Calculated properties

Crystal & Symmetry & System & Theory & Remark & Result \\
\hline
low-density amorphous structure of InGaZnO$_{4}$ at 4.75 grams per cubic centimetre & - & Ga atom (neighbours O at 1.84, 1.86 and 1.88 Å; H at 1.58 Å; nearest metal Ga at 3.22 Å; 1.58 Å from the defect) at an O vacancy holding one H (charge -1; as H on metal; the missing O was bonded to 2 In and 1 Ga; nearest metals Ga at 1.6 Å, In at 2.3 Å, Ga at 3.3 Å, In at 3.6 Å and In at 3.7 Å) & DFT (r2SCAN) & such values missed their lab check; a learned potential made the glass; metals trap two of the electrons, and in HSE06 such forms are almost never as stable as charge +1 & ⁷¹Ga quadrupole coupling C_Q (eQV_zz/h) -9.6 MHz; asymmetry parameter η of the electric field gradient tensor 0.68 \\
cyclo[CH(SiH)CHCHCHCH]* → Cp(ads) + SiH* on the Si-terminated (110) surface of Mo$_{3}$Si & - & - & harmonic transition-state theory on optB88-vdW//rev-vdW-DF2 & the same calculation in rev-vdW-DF2 missed its lab check on barriers & log10 of the forward rate constant in s⁻¹ at 200 °C 7.6; log10 of the forward rate constant in s⁻¹ at 300 °C 8.4; log10 of the forward rate constant in s⁻¹ at 400 °C 9.1; log10 of the site-normalized backward rate constant in s⁻¹ at unit coverages, 300 °C 6.9 \\
YAG (Y$_{3}$Al$_{5}$O$_{12}$) & - & As substitutional on O & r2SCAN with HSE06 band edges & the host's gap may be too narrow; this method missed its lab check & (1+/0) thermodynamic transition level above the valence band edge 3.57 eV; (1+/0) thermodynamic transition level below the conduction band edge 2.68 eV; (0/1−) thermodynamic transition level above the valence band edge 4.04 eV; (0/1−) thermodynamic transition level below the conduction band edge 2.22 eV \\
bare C54-TiSi2(001) & - & surface Ti atom (bonded to 8 Si, and to F of the adsorbate; 2.1 Å below the adsorbate-free surface's top heavy atom) beside intact adsorbed MoF6, coverage 0.64 per nm² & r2SCAN ΔSCF on r2SCAN+rVV10 geometries & its lab check passed, but had no case like this; the thin slab distorts; the surface is metastable, as it has a lower form; partly dissociated, with a bond stretched by over 18%; at best metastable, as a reacted form is lower; a bond of the surface opens & Ti 2p3/2 chemical shift referenced to the substrate's own Ti 2p3/2 line 0.60 eV; ΔBE_initial(Ti 2p3/2) vs. substrate peak 0.91 eV; final-state term of ΔE$_{B}$(Ti 2p3/2) relative to the substrate peak -0.31 eV \\
gas-phase ligand exchange between WCl$_{6}$ and SiH$_{2}$Cl$_{2}$ to form WHCl$_{5}$ and SiHCl$_{3}$ & - & - & r2SCAN-D4//ωB97X-D3(BJ) & not checked against measurements & singlet TS enthalpy relative to isolated reactants (T = 298 K) 103.9 kJ mol⁻¹ \\
reactant complex of the gas-phase ligand exchange Cu(iPr-amd) + BH3 → CuH + BH2N(C(CH3)(NCH(CH3)2))(CH(CH3)2) & - & singlet; iPr-amd: N,N'-diisopropylacetamidinate & ωB97X-D3(BJ) & - & entropy minus the summed entropies of the isolated reactants, all at 1 bar and 298 K -142.8 J/(mol K); length of the extra copper-boron bond connecting the two reaction partners 1.96 Å; Cu–B Mayer BO (additional inter-reactant bond) 0.66; sum of Hirshfeld atomic charges Σq over the fragment from reactant 1 0.20 e \\
sapphire (Al$_{2}$O$_{3}$) & - & C substitutional on Al adjacent to a native O interstitial, in its lowest form at each charge & hybrid DFT (HSE06) & not checked against measurements & relaxation volume ΔV$_{rel}$ of the +1 charge state, Fermi energy at the valence band edge 9.6 Å3; charge-state +1 relaxation volume, Fermi level pinned to the conduction band edge 17.8 Å3; biaxial strain coefficient of the formation energy ((001) plane, tensile strain positive) in charge state +1, Fermi energy at the valence-band maximum -259 meV/%; rate of change of the formation energy with uniaxial-stress tensile strain along [100], q = +1, Fermi energy at the valence band edge, lowest value over orientations -129 meV/%; formation energy change per unit tensile strain under [100] uniaxial stress, highest value over orientations, q = +1, E$_{F}$ at the valence band maximum -67 meV/% \\
adatom-bearing Cu(111) & - & reaction Cu(tfac)* + Htfac(g) → Cu(tfac)2* + 0.5 H2(g) (tfac = trifluoroacetylacetonate) at the added Cu atom (originally bonded to 3 Cu), 1.37 nm² cell & rev-vdW-DF2//r2SCAN+rVV10 & not checked against measurements; a state may be metastable; crowded by its periodic images & ligand uptake energy (negative = exothermic) -0.13 eV \\
polar orthorhombic (Pca21) HfO2 with Si on 6.25% of the cation sites & - & (001) film at 0% biaxial strain, one quasi-random Hf30Si2O64 cell, lowest unconstrained path found for polarization reversal in 32 formula units & r2SCAN+rVV10 & not checked against measurements; the path passes a structure below both polar states & polarisation switching barrier 16.6 meV per formula unit \\
a-In–Ga–Zn–O with cation ratio In:Ga:Zn = 3:1:2 & - & Zn atom (bonded to 4 O; 2.88 Å from the defect) at an O vacancy holding two H (charge +2; as one H on metal and a hydroxyl; the missing O was bonded to 4 In; nearest metals In at 2.0 Å, In at 2.2 Å, In at 2.3 Å, In at 2.5 Å and Ga at 3.5 Å) & LAK on r2SCAN geometries & such values missed their lab check; a learned potential made the glass; includes a lasting rearrangement of the glass & C_Q (e²qQ/h) of ⁶⁷Zn 36.7 MHz \\
amorphous ternary oxide containing indium and zinc in a mole ratio of 1 to 3 & - & O atom (bonded to 4 Zn; 2.93 Å from the defect) at interstitial H (charge -1; as H on metal; nearest metals Zn at 1.7 Å, Zn at 1.7 Å, Zn at 2.5 Å, Zn at 2.7 Å and Zn at 2.8 Å) & DFT (r2SCAN) & not checked against measurements; a learned potential made the glass; usually not the lowest form at this charge; without the cell's charged background, about 0.2 eV higher per unit of positive charge; with the core hole its sign may differ & O 1s binding energy shift without final-state effects, relative to the O average in the defect-free film -0.04 eV; initial-state O 1s core-level shift (CLS) from the same atom's binding energy in the pristine structure -0.01 eV \\
a-In–Ga–Zn–O with cation ratio In:Ga:Zn = 2:1:2 & - & O atom (neighbours Ga at 1.79 Å (which has 4 O), Ga at 1.88 Å (3 O), Zn at 2.03 Å (6 O); 2.68 Å from the defect) at an O vacancy (charge 0; the missing O was bonded to 1 In and 2 Ga; nearest metals Ga at 1.2 Å, In at 1.9 Å, Ga at 2.1 Å, Ga at 3.3 Å and Zn at 3.4 Å) & HSE06 on r2SCAN geometries & such values missed their lab check; a learned potential made the glass; it may ionize in a larger cell & oxygen-17 quadrupolar coupling C_Q 4.83 MHz; asymmetry parameter η of the electric field gradient tensor 0.74 \\
single gas-phase pair of neutral Li and Tc atoms & - & lowest electronic state found, relative to the separate atoms & scalar-relativistic ωB97M-V & not checked against measurements & interatomic potential at 0.1 Å 8805.4 eV; interatomic potential at 0.125 Å 6073.0 eV; interatomic potential at 0.15 Å 4393.2 eV; interatomic potential at 0.2 Å 2567.0 eV; interatomic potential at 0.25 Å 1667.7 eV; interatomic potential at 0.3 Å 1142.9 eV \\
reaction Rh(C2H4)2(Cp)* → Rh(cyclo[CCHCHCHCH])(C2H4)2* + H* on Rh(111) precovered with 5.7 NH per nm² & - & 1.57 nm² cell & optB88-vdW//rev-vdW-DF2 & the same calculation in rev-vdW-DF2 missed its lab check on clean surfaces' barriers & barrier height from the adsorbed reactant to the transition state 0.98 eV \\
polar orthorhombic (Pca21) Hf0.5Zr0.5O2 with La on 12.5% of the cation sites and Ta on 12.5% of the cation sites & - & stress-free, one quasi-random Hf12Zr12La4Ta4O64 cell, uniform polarization reversal with oxygen crossing the cation planes, through Pbcm & DFT (PBEsol) & not checked against measurements; the polar phase is strongly distorted & polarisation switching barrier 128.0 meV per formula unit; ΔE between final and initial polarization states, E$_{final}$ − E$_{initial}$, with dopants kept on their original sites 3.2 meV per formula unit; spontaneous polarization P$_{s}$ (half the switched charge along c) 77.1 μC/cm² \\
an isolated pair of neutral He and Cr atoms & - & lowest electronic state found, spin-unrestricted & scalar-relativistic Hartree-Fock & unlike r2SCAN's & twice the total spin projection (2S_z) at 0.2 Å 4; twice the total spin projection (2S_z) at 0.25 Å 0.00; twice the total spin projection (2S_z) at 0.3 Å 0.00; twice the total spin projection (2S_z) at 0.35 Å 0.00; twice the total spin projection (2S_z) at 0.4 Å 0.00; twice the total spin projection (2S_z) at 0.6 Å 4 \\
methylated amorphous SiO$_{2}$ with 2.8 Si-CH$_{3}$/nm² and 1.4 OH/nm² (model of SiOCH) & - & RuO4 adsorbed on a full inhibitor layer of methanesulfonic acid (bound by MeSO3H + OH* → CH3SO3* + H2O; 0.7 per nm²), 1.45 nm² cell & transition-state theory on ωB97M-V//r2SCAN+rVV10 & not checked against measurements; one patch of a glass that a learned potential made; the slab may have a lower form; with estimated vibrations & k$_{B}$ T² d ln k$_{des}$/dT for molecular desorption at 250 °C 0.35 eV; log10(k$_{des}$/s⁻¹) for molecular desorption at 150 °C 11.2; log10(k$_{des}$/s⁻¹) for molecular desorption at 250 °C 12.0; log10(k$_{des}$/s⁻¹) for molecular desorption at 350 °C 12.5 \\
NMe3 adsorbed on bare TiN(100) & - & coverage 0.86 per nm², intact & rev-vdW-DF2 & - & shortest bond from adsorbate N to surface Ti 2.48 Å \\
ZrPtAl & P-62c & r2SCAN structure & PBEsol + Boltzmann transport with a constant mean free path & the same calculation in r2SCAN missed its lab check; so anisotropic that a polycrystal's value can lie far from the mean & n$_{H}$(295 K) from the magnitude of the mean Hall coefficient 1.20 ×10²² cm⁻³; Hall mobility μ$_{H}$ at 295 K per nanometer of mean free path 2.28 cm²/Vs \\
180° domain boundary on (10-10) in wurtzite InN & - & the zigzag inversion boundary IDB*, at +2% biaxial strain across the polar axis & HSE06 on r2SCAN+rVV10 geometries & not checked against measurements; small changes of the gap are unreliable & calculated electronic band gap (of a single domain, on the supercell's k-mesh) 0.63 eV; calculated electronic band gap (with the walls, on the supercell's k-mesh) 0.64 eV; VBM shift relative to a single domain 0.00 eV; conduction band edge relative to a single domain's 0.02 eV \\
clean Mo(110) & - & C atom (bonded to 3 H and Si; one of 3 alike) of intact adsorbed SiMe3(NMe2), coverage 0.89 per nm² & r2SCAN+rVV10 & at best metastable, as a reacted form is lower & smallest bond length d(C–H) 1.09 Å; longest C–H bond length 1.10 Å; carbon–silicon bond length 1.86 Å; vertical position with respect to the top non-H surface atom prior to adsorption 3.3 Å \\
solid Al(C7H11N2)(Me)2 (C7H11N2 has SMILES CN(C)Cc1ccc[n-]1) & - & molecular crystal, space group P21/c, 4 formula units per primitive cell & rev-vdW-DF2 & - & crystal density 1.127 g/cc; lattice repeat distance along the unique axis 9.010 Å \\
Au adatom on free-standing graphene with a tetravacancy (one C and its three nearest neighbours removed) & - & where it lands & r2SCAN+rVV10 & - & Q$_{B}$(Au) 0.50 e; Hirshfeld spin moment of Au 0.04 Bohr magnetons; total magnetic moment 1 Bohr magnetons; minimum Au–C separation 1.96 Å \\
H_i in a-In-Ga-Zn-O (In:Ga:Zn = 1:2:1) & - & 171-atom sample no. 8 & HSE06 + transition-state theory with r2SCAN prefactors & a learned potential made the glass; the activation energy is too high, to judge by measurements & base-10 logarithm of the defect diffusivity in cm²/s at 100 °C in the +1 charge state -23.3; base-10 logarithm of the defect diffusivity in cm²/s at 200 °C in the +1 charge state -18.6; base-10 logarithm of the defect diffusivity in cm²/s at 300 °C in the +1 charge state -15.5; base-10 logarithm of the defect diffusivity in cm²/s at 400 °C in the +1 charge state -13.3 \\
the gas-phase reaction RuO4 + Si(OH)(OSiH3)3 → RuO3(OSi(OSiH3)3)(OH) & - & second reactant: a molecular model of a lone silanol; surface modeled: silica & ωB97X-D3(BJ) & a species has a lower, rearranged form & charge on the ruthenium centre in the product by Hirshfeld partitioning 1.07 e \\
gaseous GeCl2(OH2) & - & name: aquadichlorogermanium & CCSD(T)//ωB97X-D3(BJ) & not checked against measurements & IE_v 9.99 eV; adiabatic ionization energy 9.13 eV; electron affinity (adiabatic, anion in loosely held pieces) 1.38 eV; negative-ion vertical detachment energy (ion made up of loosely held fragments) 2.09 eV \\
Pca2₁ Hf$_{0.5}$Zr$_{0.5}$O$_{2}$ with 6.25% Sm on cation sites, compensated by vacancies on 1.56% of O sites & - & stress-free, one quasi-random Hf15Zr15Sm2O63 cell & DFT (LDA) & - & mean static relative permittivity at constant strain 23.2; static dielectric constant for E ∥ a (long axis), clamped cell 20.2; κ along b (static, fixed strain) 24.7; static dielectric tensor component ε$_{33}$ at fixed strain, with 3 along the polar axis c 24.6 \\
single gas-phase pair of neutral Cu and In atoms & - & lowest electronic state found, spin-unrestricted & scalar-relativistic r2SCAN & - & expectation value of the total spin-squared operator S² at r = 0.3 Å 0.00; expectation value of the total spin-squared operator S² at r = 0.35 Å 0.00; expectation value of the total spin-squared operator S² at r = 0.4 Å 0.00; expectation value of the total spin-squared operator S² at r = 0.45 Å 2.01; expectation value of the total spin-squared operator S² at r = 0.5 Å 2.01; expectation value of the total spin-squared operator S² at r = 0.6 Å 2.01 \\
Pca2₁ HfO$_{2}$ with 6.25% Sc on cation sites, compensated by vacancies on 1.56% of O sites & - & (111) film at -2% biaxial strain, one quasi-random Hf30Sc2O63 cell, single domain, axis 1 the long one and 3 along the polarization as counted from fluorite & DFT (r2SCAN) & not checked against measurements & elastic stiffness constant C$_{11}$ 427 GPa; elastic stiffness constant C$_{22}$ 420 GPa; elastic stiffness constant C$_{33}$ 419 GPa; elastic stiffness constant C$_{23}$ 145 GPa; elastic stiffness constant C$_{13}$ 137 GPa; elastic stiffness constant C$_{12}$ 176 GPa \\
Pca2₁ HfO$_{2}$ with 6.25% Y on cation sites, compensated by vacancies on 1.56% of O sites & - & (111) film at +3% biaxial strain, one quasi-random Hf30Y2O63 cell, single domain, axis 1 the long one and 3 along the polarization as counted from fluorite & DFT (LDA) & not checked against measurements; functionals disagree widely & d$_{33}$,f along the film normal 1.99 pm/V \\
a-In–Ga–Zn–O with cation ratio In:Ga:Zn = 1:1:4 & - & Ga atom (bonded to 4 O; 2.66 Å from the defect) at interstitial H (charge -1; as a hydroxyl; nearest metals Zn at 2.4 Å, Zn at 2.6 Å, Zn at 2.6 Å, Ga at 2.7 Å and In at 2.7 Å) & DFT (r2SCAN) & not checked against measurements; a learned potential made the glass; the structure isn't a minimum in HSE06; it may ionize in a larger cell; metals trap two of the electrons, and in HSE06 such forms are almost never as stable as charge +1; without the cell's charged background, about 0.2 eV higher per unit of positive charge; with the core hole its sign may differ & Ga 1s binding energy shift without final-state effects, relative to the Ga average in the defect-free film 0.32 eV; initial-state Ga 1s core-level shift (CLS) from the same atom's binding energy in the pristine structure 0.15 eV \\
surface-bound SiH$_{2}$Cl$_{2}$ on silicon-terminated CoSi$_{2}$(111) & - & - & RPBE//rev-vdW-DF2 & the same calculation in rev-vdW-DF2 missed its lab check & adsorption energy (negative values indicate binding) 0.18 eV; ΔE$_{form}$ with HCl, SiH$_{4}$ and H$_{2}$ gases as the energy reference -1.24 eV \\